Calculated properties

r2SCAN run on low-density non-crystalline InGaZnO4 (mass density 4.75 g/cm³), O atom (bonded to 1 In, 1 Ga and 2 Zn; 3.99 Å from the defect) at interstitial H (charge +1; as a hydroxyl; nearest metals Ga at 2.4 Å, In at 2.6 Å, Zn at 2.8 Å, Ga at 3.2 Å and Zn at 3.3 Å) (remark: such values missed their lab check; a learned potential made the glass) finished: ¹⁷O quadrupolar coupling constant C_Q = 1.91 MHz, electric-field-gradient (EFG) asymmetry η = 0.62
LAK on r2SCAN geometries run on amorphous ternary oxide containing gallium and zinc in a mole ratio of 1 to 5, O atom (bonded to 1 Ga and 2 Zn; 3.91 Å from the defect) at interstitial H (charge -1; as a hydroxyl; nearest metals Zn at 2.3 Å, Zn at 2.4 Å, Ga at 2.5 Å, Zn at 2.5 Å and Zn at 2.6 Å) (remark: such values missed their lab check; a learned potential made the glass; it may ionize in a larger cell; metals trap two of the electrons, and in HSE06 such forms are almost never as stable as charge +1; includes a lasting rearrangement of the glass) finished: ¹⁷O quadrupolar coupling constant C_Q = 4.62 MHz
r2SCAN run on amorphous In-Ga-Zn oxide (In:Ga:Zn = 1:1:2), O atom (bonded to 1 In and 3 Zn; 3.17 Å from the defect) at interstitial H (charge -1; as H on metal; nearest metals Zn at 1.7 Å, In at 1.9 Å, Zn at 2.7 Å, Ga at 2.9 Å and Zn at 3.4 Å) (remark: such values missed their lab check; a learned potential made the glass; usually not the lowest form at this charge; includes a lasting rearrangement of the glass) finished: ¹⁷O quadrupolar coupling constant C_Q = 4.06 MHz, electric-field-gradient (EFG) asymmetry η = 0.76
HSE06 on r2SCAN geometries run on amorphous indium gallium zinc oxide with an atomic ratio of In:Ga:Zn = 5:1:6, O atom (bonded to 1 In, 1 Ga and 1 Zn; 3.91 Å from the defect) at an O vacancy holding two H (charge +2; as one H on metal and a hydroxyl; the missing O was bonded to 2 In and 1 Ga; nearest metals Ga at 1.7 Å, In at 2.1 Å, Zn at 3.2 Å, In at 3.3 Å and Zn at 3.4 Å) (remark: such values missed their lab check; a learned potential made the glass) finished: ¹⁷O quadrupolar coupling constant C_Q = -4.88 MHz
LAK on r2SCAN geometries run on amorphous indium gallium zinc oxide with an atomic ratio of In:Ga:Zn = 3:1:1, O atom (bonded to 3 In and 1 Zn; 3.36 Å from the defect) at an O vacancy (charge +2; the missing O was bonded to 2 In and 2 Zn; nearest metals In at 2.0 Å, Zn at 2.3 Å, Zn at 2.3 Å, In at 3.0 Å and Zn at 3.4 Å) (remark: such values missed their lab check; a learned potential made the glass; includes a lasting rearrangement of the glass) finished: ¹⁷O quadrupolar coupling constant C_Q = -2.29 MHz
LAK on r2SCAN geometries run on amorphous indium gallium zinc oxide with an atomic ratio of In:Ga:Zn = 2:1:1, O atom (bonded to 1 In, 1 Ga and 2 Zn; to 1 In, 1 Ga and 1 Zn without the defect; 2.50 Å from the defect) at an O vacancy holding two H (charge 0; as two H on metals; the missing O was bonded to 1 In, 1 Ga and 1 Zn; nearest metals Zn at 1.5 Å, Ga at 2.0 Å, In at 2.2 Å, Ga at 2.8 Å and Zn at 3.7 Å) (remark: such values missed their lab check; a learned potential made the glass) finished: ¹⁷O quadrupolar coupling constant C_Q = -2.89 MHz
HSE06 on r2SCAN geometries run on amorphous ternary oxide containing indium and zinc in a mole ratio of 1 to 1, O atom (bonded to 2 In and 2 Zn; 2.99 Å from the defect) at an O vacancy (charge +2; the missing O was bonded to 3 In and 1 Zn; nearest metals Zn at 2.1 Å, In at 2.2 Å, In at 2.5 Å, In at 2.7 Å and Zn at 3.4 Å) (remark: such values missed their lab check; a learned potential made the glass) finished: ¹⁷O quadrupolar coupling constant C_Q = 1.52 MHz
HSE06 on r2SCAN geometries run on amorphous indium gallium zinc oxide with an atomic ratio of In:Ga:Zn = 4:1:1, O atom (bonded to 3 In and 1 Ga at 1.96 to 2.27 Å), undefected host, quenched structure no. 3 (remark: such values missed their lab check; a learned potential made the glass) finished: ¹⁷O quadrupolar coupling constant C_Q = 2.26 MHz